DFT results

According to DFT (PBEsol), NaLiBi2O6 (R3) (remark: doubtful: the result may have an error that comes from the set-up or the analysis) has a mean first-shell distance at the Bi site of 2.116 angstrom.
At the DFT (PBEsol) level, CoCuSi2 (Pmn21) shows a theoretical band gap of 0.00 eV.
At the DFT (PBEsol) level, Mg3Sb2P4 (P-43m, cubic) (biaxial ε_∥ = +2.4%, (001) plane) shows a lowest Γ-point phonon frequency excluding acoustic modes (imaginary reported as negative) of 78.45 cm-1.
At the DFT (PBEsol) level, gamma-TiCu (P4/nmm) (+0.75% biaxial strain in the (001) plane) (remark: doubtful) shows a distance from Ti to its farthest first-shell neighbor of 3.105 angstrom.
At the PET-OMat-S (machine-learned potential) level, Si3CGe2 (Cm) (-1% biaxial strain in the (010) plane) shows an energy difference ΔE with respect to the unstrained lattice of 2.285 meV per atom and a mean biaxial stress (tension positive) of -2.100 GPa.
At the HSE06@PBE level, wurtzite AlSb (biaxial ε_∥ = +2.4%, (0001) plane) shows a theoretical smallest direct gap of 1.111 eV. In experiments on AlSb (F-43m), the smallest direct gap is 2.22 eV (single crystal, 300 K, p-type, electroreflectance).
According to DFT (PBEsol), HfZrTi2Si4 (Pm) (+0.75% biaxial strain in the (010) plane) has a mean atomic volume of 16.0 Å^3/atom.
According to GW (G₀W₀@PBE), 3C-SiC (F-43m, cubic) has a theoretical smallest direct gap of 5.577 eV. Measurements on it find a smallest direct gap of 6.0 eV (cubic, 300 K).